the aqueous cleavage of the Si-N bond of Si(CH3)(NH2)2-NHSiH3 (a cluster model of SiCN) by HF, 3 further explicit waters, etchant at 1 mol/L, associative path; ωB97M-V/SMD//B3LYP-D4 (remark: this method missed its lab check; in ωB97M-V/SMD it lies below a neighboring minimum, so is no barrier from that side); Gibbs free energy of TS5 (H transfer) relative to the separated reactants at 25 °C: -5.6 kJ/mol
interstitial O in a stack of orthorhombic Hf0.5Zr0.5O2 between TiN(111) electrodes, 1.4 Å from the electrode's outer plane at interface 1, 6.3×10¹³ per cm²; r²SCAN (remark: one site in one model); electron transfer to the electrode from the defect (QTAIM/Bader), number of electrons: -0.77; closest-neighbor bond length of the O atom, to Ti: 2.2 Å; net atomic charge of O from Bader analysis: -1.45 e
bare (110) face of tungsten, reaction Hf(NMe2)4 → C8H23HfN4* + H* (by C-H scission; Hf(NMe2)4 = tetrakis(dimethylamido)hafnium) at a full inhibitor layer of ethanethiol (bound by EtSH → C2H5S* + ½ H2; 6.1 per nm²), 1.48 nm² cell, gas at 10 Pa; transition-state theory on rev-vdW-DF2//r2SCAN+rVV10 (remark: not checked against measurements; the inhibitors move aside, over an unknown barrier; with estimated vibrations); activation energy of the reaction from the adsorbed state, from the local Arrhenius slope at 250 °C: 2.32 eV; log10(k/s⁻¹) from the adsorbed state at 250 °C: -13.8; log10 of the reaction probability at 250 °C: -29.9
gas-phase DEA channel Si(CF3)3 + e⁻ → Si(CF3)2⁻ + CF3; B2GP-PLYP-D3(BJ)//ωB97X-D3(BJ) (remark: not checked against measurements); thermochemical threshold at 0 K: -0.10 eV
gas-phase reaction CH3C(O)OH + cyclo[NHSiH2NHSiH2] → CH3C(O)OSiH2NHSiH2NH2, second reactant: a molecular model of a silazane ring of two Si; surface modeled: silicon nitride; PBE0-D3(BJ)//ωB97X-D3(BJ) (remark: not checked against measurements; a structure keeps a stray imaginary mode); heat of reaction ΔH at 298 K: -134.9 kJ/mol
HfO2 (space group P42/nmc), interstitial Fe, with the pure elements as reservoirs; rev-vdW-DF2 with HSE06 band edges (remark: a lower state may be missing; not checked against measurements); energy of defect formation with the Fermi level at the gap centre: 2.74 eV; equilibrium charge state for a mid-gap Fermi level: 2 e
removal of one chlorine atom from an isolated IrO2Cl2 molecule to leave IrO2Cl; B2GP-PLYP-D3(BJ)//ωB97X-D3(BJ) (remark: not checked against measurements; spin-contaminated); D_0: 0.91 eV
bare TiN(100), surface Ti atom (bonded to 5 N, and to F of the adsorbate; level with the adsorbate-free surface's top heavy atom; one of 4 alike) beside the adsorbed product of the step MoF6 → MoF5* + F*, coverage 0.86 per nm²; r2SCAN ΔSCF on r2SCAN+rVV10 geometries (remark: its lab check passed, but had no case like this; the program warned about the relaxation's electronic state; may be in another magnetic state; the product may have lower forms); Ti 2p3/2 BE shift from the substrate line (initial-state part only): 0.43 eV